First-principles data

Intact adsorbed CHF3 on fluorinated monoclinic HfO2(001), with 7.6 bridging F per nm² (coverage 0.95 per nm²) was studied in r2SCAN on r2SCAN+rVV10 geometries (remark: one of several forms of this termination; the surface is metastable, as it has a lower form), where its shift of the vacuum level by the adsorbate (relative to the adsorbate-free surface) equals -0.10 eV.